At the transition-state theory on r2SCAN+rVV10 level, the reaction C2H5* + H2O → C2H6O + H* at a full inhibitor layer of iodoethane (bound by EtI → C2H5* + I*; 1.7 per nm²) on OH-terminated amorphous HfO2 (6.7 OH nm⁻²) (cell footprint 1.19 nm², gas pressure set to 10 Pa) (remark: this method missed its lab check on layers' densities and losses; one patch of a glass that a learned potential made; other bonds change too) shows an activation energy from the local Arrhenius slope for gaseous product desorption at 250 °C of 0.96 eV, a base-10 logarithm of the Arrhenius A factor for release of the gaseous product from the surface, in s⁻¹, at 250 °C of 17.4 and a log10 k in s⁻¹ for the product desorption step at 250 °C of 8.1. According to transition-state theory on HSE06-D3(BJ)//r2SCAN+rVV10, the reaction O-H* + Hf(NMe2)4 → O-Hf(NMe2)3* + HNMe2 (Hf(NMe2)4 = tetrakis(dimethylamido)hafnium) on Si0.5Ge0.5(100), with OH on each dimer's Si and H on its Ge, on alternate sides of the row (1.22 nm² cell, gas at 10 Pa) (remark: not checked against measurements; an upper limit; one random arrangement of the alloy) has an activation energy from the local Arrhenius slope for gaseous product desorption at 250 °C of 0.59 eV and a log10 k in s⁻¹ for the product desorption step at 250 °C of 13.0. According to transition-state theory on r2SCAN+rVV10, the reaction Co(CO)2* + H2 → Co(CO)(H2)* + CO on amorphous SiO2 (4.1 OH per nm²) after chemisorption of cyclopentadienylcobalt dicarbonyl as O-Co(CO)2* at O-H* sites with release of CpH (cell footprint 1.45 nm², gas pressure set to 10 Pa) (remark: not checked against measurements; one patch of a glass that a learned potential made; the precursor's own reaction is doubtful; the slab has a lower form) has an activation energy from the local Arrhenius slope for gaseous product desorption at 250 °C of 0.17 eV, a base-10 logarithm of the Arrhenius A factor for release of the gaseous product from the surface, in s⁻¹, at 250 °C of 14.3 and a log10 k in s⁻¹ for the product desorption step at 250 °C of 12.7. At the transition-state theory on ωB97M-V//r2SCAN+rVV10 level, the reaction N-H* + HfCl4 → N-HfCl3* + HCl at a full inhibitor layer of butanethiol (bound by BuSH + NH2* → C4H9S* + NH3; 3.4 per nm²), less one molecule per cell, on (2×1)-reconstructed Si(100) with each dimer capped by one NH2 and one H (NH2 groups all on the same side of the row) (cell footprint 1.18 nm², gas pressure set to 10 Pa) (remark: not checked against measurements; with estimated vibrations) shows an activation energy from the local Arrhenius slope for gaseous product desorption at 250 °C of 0.24 eV and a log10 k in s⁻¹ for the product desorption step at 250 °C of 12.2. According to transition-state theory on HSE06-D3(BJ)//r2SCAN+rVV10, the reaction C3H9OSi* + H* → C3H10OSi at a full inhibitor layer of (dimethylamino)trimethylsilane (bound by SiMe3(NMe2) + H* → SiC3H9* + C2H7N; 2.8 per nm²) on hydroxylated wurtzite ZnO(0001) (5.6 bridging OH/nm²) (1.44 nm² of surface per supercell) (remark: r2SCAN+rVV10 missed its lab check on layers' densities and losses; the polar slab has an unscreened field) has an activation energy from the local Arrhenius slope for gaseous product desorption at 250 °C of 1.59 eV and a log10 k in s⁻¹ for the product desorption step at 250 °C of 2.9. At the transition-state theory on rev-vdW-DF2//r2SCAN+rVV10 level, the reaction [C6H6N]* + Ru(tmm)(CO)3 → [C6H6N]Ru(tmm)(CO)2* + CO (Ru(tmm)(CO)3 = tricarbonyl(trimethylenemethane)ruthenium) at a full inhibitor layer of aniline (bound by aniline → C6H6N* + ½ H2; 3.0 per nm²), less one molecule per cell, on clean (111) facet of Rh (cell footprint 0.99 nm², gas pressure set to 10 Pa) (remark: not checked against measurements; its electronic state is in doubt; r2SCAN+rVV10's magnetism here may be an artefact; with estimated vibrations) shows an activation energy from the local Arrhenius slope for gaseous product desorption at 250 °C of 1.84 eV and a log10 k in s⁻¹ for the product desorption step at 250 °C of -2.0. According to transition-state theory on ωB97M-V//r2SCAN+rVV10, the reaction N-H* + Hf(OtBu)4 → N-Hf(OtBu)3* + tBuOH (Hf(OtBu)4 = tetrakis(tert-butoxo)hafnium) on a-Si3N4 with 4.3 F/nm² and 4.3 NH/nm² (cell footprint 1.16 nm², gas pressure set to 10 Pa) (remark: not checked against measurements; its edge-sharing tetrahedra may be unusually reactive; one patch of a glass that a learned potential made; the slab has a lower form) has an activation energy from the local Arrhenius slope for gaseous product desorption at 250 °C of 0.80 eV and a log10 k in s⁻¹ for the product desorption step at 250 °C of 10.2. According to transition-state theory on rev-vdW-DF2//r2SCAN+rVV10, the reaction Ru(C5H5)* + H2 → RuH* + CpH on AlN(0001), with NH2 on three in four of the top Al atoms and NH3 on the rest, carrying the product of N-H* + RuCp2 → N-Ru(C5H5)* + CpH (cell footprint 1.00 nm², gas pressure set to 10 Pa) (remark: not checked against measurements; a structure isn't fully relaxed; the polar slab has an unscreened field; the reference surface relaxed to a lower form) has an activation energy from the local Arrhenius slope for gaseous product desorption at 250 °C of 2.19 eV and a log10 k in s⁻¹ for the product desorption step at 250 °C of -3.1. According to transition-state theory on optB88-vdW//r2SCAN+rVV10, the reaction [C4H9S]* + GaCl3 → Cl* + [C4H9S]GaCl2 at a full inhibitor layer of butanethiol (bound by BuSH → C4H9S* + ½ H2; 5.6 per nm²), less one molecule per cell, on bare TiN(100) surface (cell footprint 1.78 nm², gas pressure set to 10 Pa) (remark: not checked against measurements; in the adsorbed product the ligand only bridges to the surface; the reference layer relaxed to a lower form; with estimated vibrations) has an activation energy from the local Arrhenius slope for gaseous product desorption at 250 °C of 1.27 eV and a log10 k in s⁻¹ for the product desorption step at 250 °C of 7.3. At the transition-state theory on rev-vdW-DF2//r2SCAN+rVV10 level, the reaction [C4H9S]* + MoCl5 → Cl* + [C4H9S]MoCl4 at a full inhibitor layer of butanethiol (bound by BuSH → C4H9S* + ½ H2; 5.4 per nm²) on clean (111) facet of Pt (cell footprint 1.67 nm², gas pressure set to 10 Pa) (remark: not checked against measurements; each molecule is taken to wait as the bound ion; its electronic state is in doubt; the separated products may be too high; with estimated vibrations) shows an activation energy from the local Arrhenius slope for gaseous product desorption at 400 °C of 1.09 eV and a log10 k in s⁻¹ for the product desorption step at 400 °C of 11.8. According to transition-state theory on ωB97M-V//r2SCAN+rVV10, the reaction MoH(C5H5)2* + H2 → MoH2(C5H5)2* + H* (with that H on an atom that held the fragment, and then MoC10H12 leaves to the gas) on amorphous Ta2O5 (4.7 OH per nm²) after chemisorption of molybdenocene dihydride (MoCp2H2) as O-MoH(C5H5)2* at O-H* sites with release of H2 (cell footprint 1.27 nm², gas pressure set to 10 Pa) (remark: not checked against measurements; one patch of a glass that a learned potential made; the precursor's own reaction is doubtful; the slab has a lower form) has an activation energy from the local Arrhenius slope for gaseous product desorption at 250 °C of 1.31 eV and a log10 k in s⁻¹ for the product desorption step at 250 °C of 5.9. According to transition-state theory on rev-vdW-DF2//r2SCAN+rVV10, the reaction C6H9* + H2 → BuCCH + H* at a full inhibitor layer of 1-hexyne (bound by BuCCH → C6H9* + ½ H2; 5.4 per nm²) on clean (110) facet of W (cell footprint 1.48 nm², gas pressure set to 10 Pa) (remark: r2SCAN+rVV10 missed its lab check on layers' densities and losses) has an activation energy from the local Arrhenius slope for gaseous product desorption at 250 °C of 3.81 eV and a log10 k in s⁻¹ for the product desorption step at 250 °C of -16.2. According to transition-state theory on r2SCAN+rVV10, the reaction Ru(cymene)(chd) → Ru(cymene)* + chd (Ru(cymene)(chd) = (1,3-cyclohexadiene)(p-cymene)ruthenium) on hydroxylated monoclinic ZrO2(-111) facet bearing 4.5 bridging OH groups per square nanometer (cell footprint 1.33 nm², gas pressure set to 10 Pa) (remark: not checked against measurements; other bonds change too) has an activation energy from the local Arrhenius slope for gaseous product desorption at 250 °C of 0.53 eV, a base-10 logarithm of the Arrhenius A factor for release of the gaseous product from the surface, in s⁻¹, at 250 °C of 16.2 and a log10 k in s⁻¹ for the product desorption step at 250 °C of 11.1. At the transition-state theory on rev-vdW-DF2//r2SCAN+rVV10 level, the reaction O-H* + RuCp2 → O-Ru(C5H5)* + CpH (RuCp2 = bis(cyclopentadienyl)ruthenium) on disordered RuO2 layer on Ru(0001), with 3.8 OH per nm² (a model of ruthenium's native oxide) (1.57 nm² cell, gas at 10 Pa) (remark: not checked against measurements; its electronic state is in doubt; one patch of a glass that a learned potential made) shows an activation energy from the local Arrhenius slope for gaseous product desorption at 250 °C of 1.16 eV and a log10 k in s⁻¹ for the product desorption step at 250 °C of 7.5. At the transition-state theory on r2SCAN+rVV10 level, the reaction N-H* + SiMe3(NMe2) → N-SiMe3* + HNMe2 (SiMe3(NMe2) = (dimethylamino)trimethylsilane) on θ-TaN(0001) terminated by a full layer of NH at the next N sites (cell footprint 0.89 nm², gas pressure set to 10 Pa) (remark: not checked against measurements; a structure isn't fully relaxed) shows an activation energy from the local Arrhenius slope for gaseous product desorption at 250 °C of 0.35 eV, a base-10 logarithm of the Arrhenius A factor for release of the gaseous product from the surface, in s⁻¹, at 250 °C of 15.9 and a log10 k in s⁻¹ for the product desorption step at 250 °C of 12.5. According to transition-state theory on rev-vdW-DF2//r2SCAN+rVV10, the reaction Mo(CO)3(cht·H)* + H2 → MoH(CO)3* + cht·H2 on amorphous WO3 with 4.1 OH per nm² (a model of tungsten's native oxide), carrying the product of O-H* + Mo(cht)(CO)3 → O-Mo(CO)3(cht·H)* (cell footprint 1.46 nm², gas pressure set to 10 Pa) (remark: not checked against measurements; one patch of a glass that a learned potential made; other bonds change too; the precursor's own reaction is doubtful) has an activation energy from the local Arrhenius slope for gaseous product desorption at 250 °C of 0.74 eV and a log10 k in s⁻¹ for the product desorption step at 250 °C of 11.4. At the transition-state theory on HSE06-D3(BJ)//r2SCAN+rVV10 level, the reaction RuEt(CO)2* + H2 → RuH(CO)2* + C2H6 on wurtzite CoO(0001) with 5.7 bridging OH per nm² (a model of cobalt's native oxide), carrying the product of O-H* + RuCpEt(CO)2 → O-RuEt(CO)2* + CpH (cell footprint 1.40 nm², gas pressure set to 10 Pa) (remark: not checked against measurements) shows an activation energy from the local Arrhenius slope for gaseous product desorption at 250 °C of 0.21 eV and a log10 k in s⁻¹ for the product desorption step at 250 °C of 11.8. At the transition-state theory on HSE06-D3(BJ)//r2SCAN+rVV10 level, the reaction Ge-H* + MoCl5 → Ge-MoCl4* + HCl on Ge(100)-(2×1), with one H on each dimer atom (1.28 nm² cell, gas at 10 Pa) (remark: not checked against measurements) shows an activation energy from the local Arrhenius slope for gaseous product desorption at 250 °C of 0.22 eV and a log10 k in s⁻¹ for the product desorption step at 250 °C of 12.4. According to transition-state theory on rev-vdW-DF2//r2SCAN+rVV10, the reaction [C2H4S2]H* + Ru(EtCp)2 → [C2H4S2]Ru(EtCp)* + EtCpH (Ru(EtCp)2 = bis(ethylcyclopentadienyl)ruthenium) at a full inhibitor layer of 1,2-ethanedithiol (bound by ethanedithiol → C2H5S2* + ½ H2; 6.1 per nm²), less one molecule per cell, on bare Cu(111) (1.48 nm² cell, gas at 10 Pa) (remark: not checked against measurements; the reference layer relaxed to a lower form; with estimated vibrations) has an activation energy from the local Arrhenius slope for gaseous product desorption at 250 °C of 2.10 eV and a log10 k in s⁻¹ for the product desorption step at 250 °C of -2.6. At the transition-state theory on HSE06-D3(BJ)//r2SCAN+rVV10 level, the reaction [C2H5S2]* + MoCl5 → Cl* + [C2H5S2]MoCl4 at a full inhibitor layer of 1,2-ethanedithiol (bound by ethanedithiol + OH* → C2H5S2* + H2O; 2.7 per nm²) on OH-terminated amorphous Al2O3 (7.2 OH nm⁻²) (cell footprint 1.11 nm², gas pressure set to 10 Pa) (remark: not checked against measurements; one patch of a glass that a learned potential made; the separated products may be too high; the slab has a lower form; with estimated vibrations) shows an activation energy from the local Arrhenius slope for gaseous product desorption at 400 °C of 1.33 eV and a log10 k in s⁻¹ for the product desorption step at 400 °C of 9.9. At the transition-state theory on HSE06-D3(BJ)//r2SCAN+rVV10 level, the reaction C3H9OSi* + H* → C3H10OSi at a full inhibitor layer of (dimethylamino)trimethylsilane (bound by SiMe3(NMe2) + H* → SiC3H9* + C2H7N; 2.3 per nm²) on hydroxylated rutile SnO2(110), with 4.7 terminal OH and 4.7 bridging OH per nm² (1.29 nm² cell) (remark: r2SCAN+rVV10 missed its lab check on layers' densities and losses; sensitive to the slab's thickness) shows an activation energy from the local Arrhenius slope for gaseous product desorption at 250 °C of 2.14 eV and a log10 k in s⁻¹ for the product desorption step at 250 °C of -1.8. According to transition-state theory on rev-vdW-DF2//r2SCAN+rVV10, the reaction C6H5* + H2 → C6H6 + H* at a full inhibitor layer of C6H6 (bound by C6H6 → C6H5* + ½ H2; 2.6 per nm²) on clean (110) facet of Mo (cell footprint 1.54 nm², gas pressure set to 10 Pa) (remark: r2SCAN+rVV10 missed its lab check on layers' densities and losses) has an activation energy from the local Arrhenius slope for gaseous product desorption at 250 °C of 2.05 eV and a log10 k in s⁻¹ for the product desorption step at 250 °C of -2.4.